DFT results

With DFT (PBEsol), we obtain for HfPdFeGa (F4̄3m, No. 216) (remark: not the ground state) a Debye temperature from elastic constants of 277.3 K. With DFT (PBEsol), we obtain for Pd2GaPb3 (Fmm2) a Debye temperature from elastic constants of 172.4 K.